First-principles data

| formula | symmetry | theory | N(E) within ~0.2 eV of E_F [states/eV per atom] |
|---|---|---|---|
| θ-Ni2Si | P63/mmc | r2SCAN meta-GGA | 0.555 |